## W2Mo2NbCrC6 (Cm)
DFT-PBEsol results
electronic DOS in a window of about ±0.4 eV centered on the Fermi energy: 0.344 states/eV per atom

## TaGeW2Si2 (Amm2)
DFT (r2SCAN) results
longest Ge bond length in the first coordination shell: 3.351 angstrom